{"compound": "YScIn2N4", "space_group": "Cm", "system": "+2% biaxial strain in the (100) plane, other dimensions held", "method": "PET-MAD-S 1.6 (machine-learned potential)", "strain energy per atom [meV/atom]": 13.42, "mean in-plane stress (negative in compression) [GPa]": 7.959}
{"compound": "cubic Rb2KCrF6", "method": "GGA-PBEsol", "electron effective mass [m_0]": 2.57}
{"compound": "Ga7PAs5Sb", "space_group": "R3m", "method": "GFN1-xTB (tight binding)", "G_VRH [GPa]": 26.68, "aggregate Young's modulus Y (VRH) [GPa]": 69.37, "elastic stiffness coefficient c11 [GPa]": 95.86, "elastic stiffness coefficient c12 [GPa]": 43.04, "elastic stiffness coefficient c13 [GPa]": 32.72, "elastic stiffness coefficient c33 [GPa]": 111.2}
{"compound": "SnCdO2", "space_group": "P4mm", "system": "at 4 GPa", "method": "rev-vdW-DF2", "computed E_g [eV]": 0.3}
{"compound": "KCaWNbO6", "space_group": "F-43m", "system": "at 5 GPa", "method": "LAK", "mean density of states in a window of roughly ±0.2 eV centred on E_F [states/eV per atom]": 0.233}
{"compound": "SiSSe", "space_group": "P3m1", "method": "PET-OMat-S+D3(BJ) (machine-learned potential)", "remark": "without LO-TO splitting", "highest Γ-point phonon frequency [cm-1]": 513}
{"compound": "PdNi3Ge4", "space_group": "Pm", "method": "r2SCAN meta-GGA", "DOS at E_F [states/eV per atom]": 0.255}
{"compound": "BST50", "space_group": "Pm", "system": "+1.6% biaxial strain in the (100) plane", "method": "rigid-ion Morse (force field)", "mean atomic volume [A^3/atom]": 13}
{"compound": "W3HfS8", "space_group": "P-6m2", "system": "-2% biaxial strain in the (0001) plane", "method": "PBE+D3(BJ)", "mean density of states in a window of roughly ±0.4 eV centred on E_F [states/eV per atom]": 0.118, "strain energy per atom [meV/atom]": 13.14, "mean in-plane stress (negative in compression) [GPa]": -5.827}
{"compound": "cuprous bromide", "system": "ultrathin sheet, on the lattice of CuI", "method": "GGA-PBEsol", "CBM depth below vacuum [eV]": 3.7}
{"compound": "WMo3S6Se2", "space_group": "Cm", "method": "GLLB-SC", "hole effective mass m_h* harmonically averaged over directions [m_0]": 0.835}
{"compound": "SnGe2", "space_group": "C2/m", "system": "+1% biaxial strain in the (001) plane", "method": "GGA-PBEsol", "mean atomic volume [A^3/atom]": 27}